Calculations on orthorhombic VW₃N₄ (Pmm2) with PBEsol+DMFT yield a largest screened d-shell local moment in the paramagnetic phase of 0.240 Bohr magnetons and a largest instantaneous d-electron local moment of 1.759 Bohr magnetons.
Calculations on tetragonal FePt₃(100) surface (I4/mmm) (5.8 Å film) with PBEsol yield a theoretical bandgap of 0.00 eV.